Calculated properties

At the HSE06 level, Al1 Ga1 O1 Sc6 in P4_2/mmc (remark: doubtful: it includes the strain energy of another functional's geometry) shows a relative energy vs. F-43m ordering of 0.280 meV per atom.
At the MS-B86bl level, Al1 Co1 Nb1 Ni1 in P4/nmm (remark: doubtful: it includes the strain energy of another functional's geometry) shows a relative energy vs. F-43m ordering of -33.90 meV per atom.
At the MACE-MPA-0 (machine-learned potential) level, TaRuCoGa in P4/nmm shows a relative energy vs. F-43m ordering of -33.41 meV per atom.
According to SevenNet-0 (machine-learned potential), Co1 Fe1 Si1 Ti1 in P4_2/mmc has a relative energy vs. F-43m ordering of 108.7 meV per atom.
At the TM level, Fe1 Mn1 Nb1 Sc1 in P4_2/mmc (remark: doubtful: it includes the strain energy of another functional's geometry) shows a relative energy vs. F-43m ordering of 9.516 meV per atom.
At the r2SCAN level, Co6BSnPb in P42/mmc (remark: doubtful: it includes the strain energy of another functional's geometry) shows a relative energy vs. F-43m ordering of -3.712 meV per atom.
According to MACE-MPA-0 (machine-learned potential), HfFeRhIn in P42/mmc has a relative energy vs. F-43m ordering of 15.60 meV per atom.
At the LAK level, CsRbSnI6 in P42/mmc (remark: doubtful) shows a relative energy vs. F-43m ordering of -0.298 meV per atom.
At the r2SCAN+SOC level, Hf1 Mg1 Pt1 Zn1 in P4/nmm (remark: doubtful: it includes the strain energy of another functional's geometry) shows a relative energy vs. F-43m ordering of 45.24 meV per atom.
According to HSE06, Co1 Li1 Pb1 Zr1 in P4_2/mmc (remark: doubtful: it includes the strain energy of another functional's geometry) has a relative energy vs. F-43m ordering of 34.94 meV per atom.
According to r2SCAN+rVV10, Ba1 Ca1 Fe1 O6 Sr1 in P4/nmm (remark: doubtful: it includes the strain energy of another functional's geometry) has a relative energy vs. F-43m ordering of -6.542 meV per atom.
According to PBEsol+SOC, Al1 Co1 Li1 Nb1 in P4_2/mmc (remark: doubtful: it includes the strain energy of another functional's geometry) has a relative energy vs. F-43m ordering of 228.6 meV per atom.
At the LDA level, Ag1 Bi1 Sn1 in P-43m (remark: doubtful: it includes the strain energy of another functional's geometry) shows a relative energy vs. F-43m ordering of -3.485 meV per atom.
According to HSE06, Al1 Ir1 Li1 Nb1 in P-42m (remark: doubtful: it includes the strain energy of another functional's geometry) has a relative energy vs. F-43m ordering of 136.6 meV per atom.
At the r2SCAN level, ZrRuCoGa in P42/mmc (remark: doubtful: it includes the strain energy of another functional's geometry) shows a relative energy vs. F-43m ordering of 8.350 meV per atom.
According to HSE06, ordered Sn0.5Si0.5O2 in P4_122 has a relative energy vs. F-43m ordering of 32.61 meV per atom.
At the HSE06 level, Co1 Mg1 Mn1 Pt1 in P-43m (remark: doubtful: it includes the strain energy of another functional's geometry) shows a relative energy vs. F-43m ordering of 56.65 meV per atom.
According to RPA@r2SCAN, Al1 Ir1 Rh1 Zn1 in P4_2/mmc has a relative energy vs. F-43m ordering of 26.51 meV per atom.
According to LDA, Al1 Li1 Pd1 Zr1 in P-43m (remark: doubtful: it includes the strain energy of another functional's geometry) has a relative energy vs. F-43m ordering of 142.1 meV per atom.
At the HSE06 level, F6 Ho1 K1 Na1 Rb1 in P4/nmm (remark: doubtful: it includes the strain energy of another functional's geometry) shows a relative energy vs. F-43m ordering of 49.15 meV per atom.
At the WC level, CaHF (calcium hydride fluoride) in P-43m (remark: doubtful: it includes the strain energy of another functional's geometry) shows a relative energy vs. F-43m ordering of -6.628 meV per atom.
According to RPA@r2SCAN, As1 Ir1 Zr1 in P4/nmm has a relative energy vs. F-43m ordering of 471.5 meV per atom.
At the MS0 level, Fe1 Ru1 Sn1 Zr1 in P4/nmm (remark: doubtful: it includes the strain energy of another functional's geometry) shows a relative energy vs. F-43m ordering of 2.417 meV per atom.
According to PBEsol, Fe1 Mg1 Mn1 V1 in P-43m (remark: doubtful) has a relative energy vs. F-43m ordering of -70.09 meV per atom, a ν_VRH of 0.254, a longitudinal acoustic velocity (polycrystalline average) of 6.075 km/s, a polycrystalline transverse sound velocity of 3.491 km/s and a Debye temperature ΘD from the average sound velocity of 494.4 K.